Calculated properties

Task: estimate the r²SCAN result for Sc6ZrN7 (C2/m).
Answer: ρ(300 K) for 8 nm × 8 nm wire from r2SCAN 33.0 μΩ·cm

Task: estimate the r²SCAN result for TaNbMo₂C₂N₂ (Pmm2, no. 25).
Answer: ρ(300 K) for 8 nm × 8 nm wire from r2SCAN 62.0 μΩ·cm

Q: What does r²SCAN give for PmMg₂Cu₄Ge₄ (I4/mmm, no. 139)?
A: The ρ(300 K) for 8 nm × 8 nm wire from r2SCAN is 24.3 μΩ·cm.

Q: What does r²SCAN give for Ta3MoTc3 (Cmmm)?
A: The ρ(300 K) for 8 nm × 8 nm wire from r2SCAN is 19.0 μΩ·cm.

Task: estimate the r²SCAN result for V3WN4 (P-6m2).
Answer: ρ(300 K) for 8 nm × 8 nm wire from r2SCAN 15.0 μΩ·cm

Q: What does r²SCAN give for Ti₄Ag₉C₃ (P3̄m1, no. 164)?
A: The ρ(300 K) for 8 nm × 8 nm wire from r2SCAN is 16.4 μΩ·cm, the r2SCAN electron-phonon resistivity at 77 K in the Ziman approximation is 1.36 μΩ·cm, the τ_Drude (300 K, r2SCAN) is 23.9 fs, the r2SCAN phonon-limited TCR at 300 K is 0.399 % per K, the electrical resistivity anisotropy ratio (max/min) is 3.99 and the smallest principal value of the phonon-limited resistivity tensor at 300 K is 6.87 μΩ·cm.

Q: What does r²SCAN give for TiNb₃ (Immm, no. 71)?
A: The ρ(300 K) for 8 nm × 8 nm wire from r2SCAN is 39.7 μΩ·cm.

Q: What does r²SCAN give for HfNb₅Mo₆ (P3̄m1, no. 164)?
A: The ρ(300 K) for 8 nm × 8 nm wire from r2SCAN is 16.3 μΩ·cm.